crystal; symmetry; system; method; remark; result
gaseous SbI2⁻; -; triplet, anion of: antimony diiodide; ωB97X-D3(BJ); a ground state's spin is unsure; "harmonic wavenumber (mode 1 of 4 in ascending order) 10 cm-1; harmonic wavenumber (mode 2 of 4 in ascending order) 23 cm-1; harmonic wavenumber (mode 3 of 4 in ascending order) 116 cm-1; harmonic wavenumber (mode 4 of 4 in ascending order) 130 cm-1"
AlN(10-10), with one NH2 on each top Al and one H on each top N; -; "band of the umbrella of CH3 bonded to C (mixed with the wag of CH2 bonded to C and N; 4 modes per cell) at the reacting site after the step N-H* + Hf(NEtMe)4 → N-Hf(NEtMe)3* + HNEtMe, 0.9 nm² cell"; PBEsol; the product may have lower forms; harmonic wavenumber (intensity-weighted mean) 1325 cm-1
hydrogen-terminated silicon (100)-(2×1) with one hydrogen atom at each end of every dimer; -; band of the umbrella of CH3 bonded to C (3 modes per cell) at the reacting site after the step Si-H* + Hf(NEtMe)4 → Si-Hf(NEtMe)3* + HNEtMe, simulation cell of 1.2 nm²; rev-vdW-DF2; the product may have lower forms; harmonic wavenumber (intensity-weighted mean) 1347 cm-1
gaseous GaH2Cl⁻; -; doublet, anion of: chlorodihydridogallium; ωB97X-D3(BJ); -; "harmonic wavenumber (mode 1 of 6 in ascending order) 293 cm-1; harmonic wavenumber (mode 2 of 6 in ascending order) 506 cm-1; harmonic wavenumber (mode 3 of 6 in ascending order) 600 cm-1; harmonic wavenumber (mode 4 of 6 in ascending order) 714 cm-1; harmonic wavenumber (mode 5 of 6 in ascending order) 1737 cm-1; harmonic wavenumber (mode 6 of 6 in ascending order) 1744 cm-1"
α-cristobalite SiO2(101) with 4.9 single silanols per nm²; -; band of the umbrella of CH3 bonded to N (4 modes per cell) at the reacting site after the step O-H* + HfCp(NMe2)3 → O-Hf(C5H5)(NMe2)2* + HNMe2, 1.6 nm² cell; PBEsol; "such values missed their lab check in r2SCAN+rVV10; the product may have lower forms"; harmonic wavenumber (intensity-weighted mean) 1382 cm-1
Si0.5Ge0.5(100), with OH on each dimer's Si and H on its Ge, on alternate sides of the row; -; "band of the Ge-H stretch of GeH bonded to two Ge and Si (mixed with the Ge-H stretch of GeH bonded to Ge and two Si; one mode per cell), simulation cell of 1.2 nm²"; PBEsol; one random arrangement of the alloy; harmonic wavenumber 1993 cm-1
gaseous NClBr⁺; -; singlet, cation of: bromochloronitrogen; ωB97X-D3(BJ); -; "harmonic wavenumber (mode 1 of 3 in ascending order) 311 cm-1; harmonic wavenumber (mode 2 of 3 in ascending order) 729 cm-1; harmonic wavenumber (mode 3 of 3 in ascending order) 942 cm-1"
anatase TiO2; I41/amd; defect pair of interstitial hydrogen and a nitrogen-on-oxygen substitution, charge 0, Cs symmetry, local vibrational mode: the highest of 2, mainly a stretch of N-H; RPBE at r2SCAN's lattice; -; harmonic wavenumber 3314 cm-1
sinoite (Si2N2O); -; antisite nitrogen on the oxygen sublattice, charge -1, Cs symmetry, local vibrational mode: the 2nd highest of 2, in a phonon gap; RPBE at r2SCAN's lattice; "its lab check passed, but had no case like this; may lie within the host's longitudinal optical band"; harmonic wavenumber 796 cm-1
bare Ru(0001); -; "band of the Ru-C stretch of CH2 bonded to C and three Ru (mixed with the skeletal bend at Ru bonded to C and 9 Ru; one mode per cell) at the reacting site before the step Et* + H* → C2H6 (earlier: C2H6 dissociates at a bond to H), 1.0 nm² cell"; PBEsol; such values missed their lab check in r2SCAN+rVV10; harmonic wavenumber 386 cm-1
hydroxylated (0001) surface of α-Al2O3 at a bridging OH coverage of 15.3 nm⁻²; -; "loss peak (mostly the O-H stretch of OH bonded to two Al; the higher in wavenumber of 2 such) in the infrared difference spectrum (after less before, reacting groups only, field normal to the surface, 20 cm-1 line width) of the step O-H* + O-HfCl3* → (O)2HfCl2* + HCl (earlier: HfCl4 binds at O-H and loses Cl as HCl), simulation cell of 1.4 nm²"; r2SCAN+rVV10; "such values missed their lab check in r2SCAN+rVV10; the product may have lower forms"; harmonic wavenumber 3858 cm-1
β-phase Si3N4 (0001) surface with areal densities of 6.0 NH2/nm² and 6.0 NH/nm²; -; "band of the Mo-N stretch of NH2 bonded to Mo (one mode per cell) at the reacting site after the step N-MoF5* + NH3 → N-MoF4(NH2)* + HF (earlier: MoF6 binds at N-H and loses F as HF; one surface proton had also moved), simulation cell of 1.5 nm²"; r2SCAN+rVV10; "such values missed their lab check in r2SCAN+rVV10; the product may have lower forms; less sure, as it couples to atoms that were held"; "harmonic wavenumber 692 cm-1; harmonic wavenumber with D in place of H 653 cm-1"
diamond-cubic Ge; -; defect pair of interstitial hydrogen and phosphorus at a substitutional site, at the measured lattice, charge 0, C3v symmetry, local vibrational mode: the 3rd highest of 4, 2-fold degenerate; r²SCAN; the structure may be metastable in r2SCAN; "harmonic wavenumber 340 cm-1; harmonic wavenumber (64-site cell, one k-point) 336 cm-1"
monoclinic HfO2; -; interstitial hydrogen, charge +1, C1 symmetry, local vibrational mode: the highest of 2, mainly a stretch of O-H; PBEsol at r2SCAN's lattice; -; harmonic wavenumber 3244 cm-1
gaseous LaBr3⁻; -; doublet, anion of: lanthanum tribromide; ωB97X-D3(BJ); -; "harmonic wavenumber (mode 1 of 6 in ascending order) 6 cm-1; harmonic wavenumber (mode 2 of 6 in ascending order) 37 cm-1; harmonic wavenumber (mode 3 of 6 in ascending order) 43 cm-1; harmonic wavenumber (mode 4 of 6 in ascending order) 170 cm-1; harmonic wavenumber (mode 5 of 6 in ascending order) 216 cm-1; harmonic wavenumber (mode 6 of 6 in ascending order) 217 cm-1"
diamond (C); -; interstitial nitrogen, charge +1, C2 but nearly C2v symmetry, local vibrational mode: the 2nd highest of 3, mostly of atoms other than the defect's N; PBEsol at r2SCAN's lattice; -; harmonic wavenumber 1546 cm-1
4H-SiC; -; defect pair of interstitial hydrogen and a boron-on-carbon substitution, 4H polytype, charge 0, Cs symmetry, local vibrational mode: the highest of 2, mainly a stretch of B-H; PBEsol at r2SCAN's lattice; -; harmonic wavenumber 2433 cm-1
bixbyite In2O3; -; defect pair of a nitrogen-on-oxygen substitution and a gallium-on-indium substitution, charge -1, C1 symmetry, local vibrational mode: the only one; HSE06 at r2SCAN's lattice; its lab check passed, but had no case like this; harmonic wavenumber 696 cm-1
gaseous CH2Br⁺; -; singlet, cation of: bromomethyl radical; ωB97X-D3(BJ); -; "harmonic wavenumber (mode 1 of 6 in ascending order) 911 cm-1; harmonic wavenumber (mode 2 of 6 in ascending order) 982 cm-1; harmonic wavenumber (mode 3 of 6 in ascending order) 1117 cm-1; harmonic wavenumber (mode 4 of 6 in ascending order) 1464 cm-1; harmonic wavenumber (mode 5 of 6 in ascending order) 3129 cm-1; harmonic wavenumber (mode 6 of 6 in ascending order) 3265 cm-1"
gaseous GaFBr⁻; -; singlet, anion of: bromofluorogallium; ωB97X-D3(BJ); -; "harmonic wavenumber (mode 1 of 3 in ascending order) 126 cm-1; harmonic wavenumber (mode 2 of 3 in ascending order) 188 cm-1; harmonic wavenumber (mode 3 of 3 in ascending order) 511 cm-1"
wurtzite BeO; P63mc; B on Be's site next to interstitial H, charge -2, C1 symmetry, local vibrational mode: the 2nd highest of 3, a bend or wag of H across its bond to B; r²SCAN; -; "harmonic wavenumber 1316 cm-1; harmonic wavenumber (¹⁸O in place of ¹⁶O at an O 1.57 Å from the defect's B) 1314 cm-1"